Calculated properties

HSE06 hybrid DFT run on B2 Eu3 O6 (C2/c, No. 15) finished: theoretical least direct gap = 2.36 eV, theoretical band gap with spin-orbit coupling = 2.17 eV
HSE06 hybrid DFT run on B5 C1 K1 (P4mm, No. 99) finished: theoretical least direct gap = 1.72 eV
HSE06 hybrid DFT run on calcium gallium oxide CaGa4O7 (C2/c, No. 15) finished: theoretical least direct gap = 4.45 eV, theoretical band gap with spin-orbit coupling = 4.45 eV, density = 4.38 g/cm³, energy above competing phases = -21 meV/atom
HSE06 hybrid DFT run on ZnSO4 (P212121) finished: theoretical least direct gap = 6.27 eV, density = 3.68 g/cm³, energy above competing phases = 21 meV/atom; vs lab value: ZnSO4 (Pnma): density 3.8 g/cm³